Computed values

Calculations on a rutile TiO2/SnO2 (100) superlattice (alternating 3 and 1 cation planes, zero stress) with PBEsol (remark: not checked against measurements) yield a ΔE relative to 0.75 TiO2 (rutile) + 0.25 SnO2 (rutile) of 49.1 meV per formula unit.
Calculations on Sn-substituted rutile TiO2 (2 Sn_Ti per 8-f.u. cell) (quasi-random site occupation (one cell), zero-stress geometry) with r2SCAN+rVV10 (remark: not checked against measurements) yield a ΔE relative to 0.75 TiO2 (rutile) + 0.25 SnO2 (rutile) of 70.1 meV per formula unit.
With r2SCAN+rVV10, we obtain for a rutile TiO2/SnO2 (001) superlattice (alternating 3 and 1 cation planes, zero stress) (remark: not checked against measurements) a ΔE relative to 0.75 TiO2 (rutile) + 0.25 SnO2 (rutile) of 71.2 meV per formula unit.